Calculations on a neutral vacant rhodium site in Sc$_{3}$RhAu$_{2}$ (P4/mmm) (24-atom simulation cell) with PBEsol yield a density of states within about 0.4 eV of the Fermi energy of 0.802 states/eV per atom.
Calculations on a neutral vacant indium site (11-fold site) in Zr$_{2}$In$_{9}$ (P$\bar{3}$) (33-atom simulation cell) with LDA yield a density of states within about 0.4 eV of the Fermi energy of 0.432 states/eV per atom.
Calculations on Ca$_{3}$Au$_{8}$Sn$_{3}$ (P$\bar{1}$) with r²SCAN yield a density of states within about 0.4 eV of the Fermi energy of 0.354 states/eV per atom.
Calculations on a strontium-for-barium substitution in Ba$_{3}$Nb$_{4}$O$_{12}$ (Im$\bar{3}$m) (1 of 6 replaced) with LDA (remark: doubtful) yield a density of states within about 0.4 eV of the Fermi energy of 0.172 states/eV per atom.
With AM05, we obtain for HfZr7S4 (Cmc21) (far pair) a density of states within about 0.4 eV of the Fermi energy of 0.567 states/eV per atom.
Calculations on ordered TaW$_{0.5}$Mo$_{0.5}$ (F$\bar{4}$3m) with HISS yield a density of states within about 0.4 eV of the Fermi energy of 0.625 states/eV per atom.
Calculations on a neutral vacant selenium site (next to 1 Cr, 2 Ti and 1 V) in CrTiVSe$_{4}$ (P1) (35-atom simulation cell) with TASK yield a density of states within about 0.4 eV of the Fermi energy of 0.403 states/eV per atom, a spin polarization near the Fermi level of 99.93 %, a M$_{tot}$ per cell of 37 μ_B and a maximum site-projected spin moment of 3.892 μ_B.
Calculations on HfZrIr$_{6}$B (F$\bar{4}$3m) with mBEEF yield a density of states within about 0.4 eV of the Fermi energy of 0.342 states/eV per atom and a Zr$_{2}$Ir$_{6}$B–Hf$_{2}$Ir$_{6}$B mixing energy (Fm$\bar{3}$m endmembers as reference) of 0.939 meV atom⁻¹.
With r²SCAN, we obtain for Hf substituting for Ca (9-fold site) in Ca3Ni2Ga3 (P21/m) (1 in 12) a density of states within about 0.4 eV of the Fermi energy of 0.607 states/eV per atom.
Calculations on the neutral magnesium self-interstitial in MgY$_{5}$Sc$_{4}$ (P4/mmm) (40-atom simulation cell) with r²SCAN yield a density of states within about 0.4 eV of the Fermi energy of 1.327 states/eV per atom.
Calculations on neutral palladium on the gold site in Pd$_{2}$AuZn$_{3}$ (P4/mmm) (24-atom simulation cell) with r²SCAN yield a density of states within about 0.4 eV of the Fermi energy of 0.290 states/eV per atom.
Calculations on MgZr$_{3}$Sc$_{3}$Sn (Pm) with rSCAN yield a density of states within about 0.4 eV of the Fermi energy of 1.186 states/eV per atom.
Calculations on neutral vanadium on the scandium site in ScVF$_{6}$ (Fm$\bar{3}$m) (32-atom simulation cell) with PBEsol yield a density of states within about 0.4 eV of the Fermi energy of 0.509 states/eV per atom, a spin polarization near the Fermi level of 100 %, a M$_{tot}$ per cell of 10 μ_B and a maximum site-projected spin moment of 1.648 μ_B.
Calculations on a neutral Se-on-Cu antisite in a sheet of Cu2Sb2Se5 (36-atom cell) with r2SCAN+SOC yield a density of states within about 0.4 eV of the Fermi energy of 0.487 states/eV per atom.
With r²SCAN, we obtain for Zr substituting for Co in Co2FeSi (Fm-3m) (1 in 16) a density of states within about 0.4 eV of the Fermi energy of 0.301 states/eV per atom, a spin polarization near the Fermi level of 16.53 %, a M$_{tot}$ per cell of 42.99 μ_B and a maximum site-projected spin moment of 3.122 μ_B.
With AM05, we obtain for Hf$_{3}$Rh$_{2}$In$_{3}$ (P31m) a density of states within about 0.4 eV of the Fermi energy of 0.469 states/eV per atom.